- Au2Ga5, (001) film, about 10 Å thick (on the ordered crystal's own axes), with Ag for the outermost Au: HISS calculated VBM–CBM gap 0.0 eV
- scheelite LuNbO4 in I41/a, (001) surface, 8.1 Å film: HISS calculated E_g (direct) 6.232 eV
- Ru-Ni-Al compound Ru₃NiAl₄ in Pmmm, #47, Pd at the Ni position, 1 in 4: MGGAC electronic DOS in a window of about ±0.4 eV centered on the Fermi energy 0.454 states/eV per atom
- Hf-Ti-Al compound HfTi₂Al₄ in I4/mmm, #139, (1 0 1)-oriented surface, 8.3 Å film: SOGGA workfunction 4.4 eV
- In₄Ga₂PAs₅ in Pm, #6, neutral vacant As site (site 3 of 5), 24-atom cell: MN15 (remark: doubtful) net magnetic moment of the simulation cell (spin only) 0.000 μ_B, maximum spin magnetic moment on a single atom 0.000 μ_B
- cesium lead bismuth chloride (CsPbBiCl₆) in P312, #149, (11-20)-oriented surface, 14.6 Å film: optPBE-vdW E_vac − E_CBM 3.5 eV
- Rh-Au-In compound RhAuIn₄ in P4/mmm, #123, (1 0 1)-oriented surface, 7.4 Å film: HSE06 calculated VBM–CBM gap 0.0 eV
- Fe-Pt-Ni compound FePt₃Ni₁₂ in I4/mmm, #139, neutral vacant Pt site (site 1 of 2), 32-atom cell, from the pure elements: MACE-MPA-0 (machine-learned potential) defect formation enthalpy ΔH_f 2.1 eV
- strontium aluminum silicide (Sr₃Al₂Si₂) in Immm, #71, (0 1 0)-oriented surface, 11.9 Å film: HSEsol calculated VBM–CBM gap 0.0 eV
- titanium aluminum nitride (TiAlN₂) in I-42d, #122, Ga at the Al position, 1 in 8: PBEsol electronic DOS in a window of about ±0.4 eV centered on the Fermi energy 0.538 states/eV per atom
- hafnium zirconium gallium oxide (HfZr₉Ga₆O₂) in P1, #1, far pair: HSE06 electronic DOS in a window of about ±0.4 eV centered on the Fermi energy 0.419 states/eV per atom
- Sc-Zr-Al compound Sc₉ZrAl₂ in P4/mmm, #123, Sn at the Al position, 1 in 4: HSE06 energy of substitution -0.8 eV
- barium scandium tin oxide (Ba₃ScSn₂O₉) in P-3m1, #164, Ti at the Sn position, 1 in 6: r2SCAN (remark: doubtful) electronic DOS in a window of about ±0.4 eV centered on the Fermi energy 0.531 states/eV per atom, net magnetic moment of the simulation cell (spin only) 2.918 μ_B
- Cs₂In₂As₂O in C2/m, #12: r2SCAN ΔH_f -0.9 eV per atom
- Rh-Cu compound Rh₃Cu in P-6m2, #187, (11-20)-oriented surface, 5.3 Å film: HSE06 calculated VBM–CBM gap 0.0 eV
- Bi2Se2ClI in P3m1, S substituting for I, 1 in 4: DD-r2SCANH calculated maximum gap around the Fermi energy 1.073 eV, net magnetic moment of the simulation cell (spin only) 1 μ_B, maximum spin magnetic moment on a single atom 0.258 μ_B